r²SCAN molecular dynamics run on WS₂ (tungsten disulphide), sulfur recoil atom, polytype 2H, knock-on atom with 3 bonds to W, 150-atom box at 0 K, r2SCAN+rVV10 cell parameters, knock-on direction roughly 3° from [101̄0] and 65° away from heading toward a bonded neighbor, W atom 3.7 Å ahead lying 1.4 Å off the launch axis, initial kinetic energy 24.8 eV, one simulation (remark: may be off, as a trajectory didn't conserve energy well) finished: potential energy over the perfect crystal's (at 442.53 fs) = 17.11 eV, potential energy over the perfect crystal's (at 664.55 fs) = 13.79 eV, potential energy over the perfect crystal's (at 994.27 fs) = 12.47 eV
HSE06 on r²SCAN geometries run on GaN (gallium(III) nitride) (space group P6₃mc, #186), gallium recoil atom, wz structure, 4 N nearest neighbours, 192 atoms at 0 K, kick direction [-0.7 1 -0.3 0.12], angular offset 50° from a neighbour bond, impact parameter 0.8 Å relative to the Ga atom 3.1 Å along the path, one simulation with 35.7 eV kinetic energy given to the PKA (remark: not checked against measurements) finished: potential energy over the perfect crystal's (at the trajectory's highest frame) = 27.58 eV
RPBE on r²SCAN geometries run on InGaZnO₄ (IGZO), oxygen recoil atom, layered Ga/Zn-ordered phase, b < a < c, coordinated to 1 Ga + 3 In, 182 atoms, T = 0 K, direction [-1 0.49 -0.37] at 60° to the closest bond, passing 0.8 Å from the Zn atom 3.7 Å along the path, one run at 20.6 eV recoil (remark: not checked against measurements; may be off, as a trajectory didn't conserve energy well; may depend on the k-points and the cell's size) finished: potential energy over the perfect crystal's (at the trajectory's highest frame) = 16.40 eV
r2SCAN meta-GGA run on HfO₂ (hafnia), oxygen recoil atom, monoclinic baddeleyite structure with a < b < c and β = 99°, knocked-on atom with 3 bonded Hf neighbours, 192-atom cell, 0 K, initial velocity along [-0.48 0.21 1], 46° from aiming at a bonded neighbour, path missing the O atom 2.5 Å ahead by 1.1 Å, single trajectory after a 88.7 eV recoil (remark: not checked against measurements; the pseudopotentials are a few % off in the closest collision) finished: potential energy over the perfect crystal's (at the trajectory's highest frame) = 61.63 eV